At the transition-state theory on r²SCAN+rVV10 level, the reaction MoO2Cl2 → MoO2Cl* + Cl* at a full inhibitor layer of butanethiol (bound by BuSH + OH* → C4H9S* + H2O; 5.2 per nm²) on a-InGaZnO4 (6.9 OH/nm²) (in-plane cell area 1.16 nm², pressure of the gas 10 Pa) (remark: not checked against measurements; an unconfirmed saddle; one patch of a glass that a learned potential made; the slab has a lower form; with estimated vibrations) shows a log10 of the prefactor of the reaction from the adsorbed state in s⁻¹ at 400 °C of 12.7 and a common logarithm of the forward reaction rate coefficient (per second, from the adsorbed state) at 400 °C of 8.3.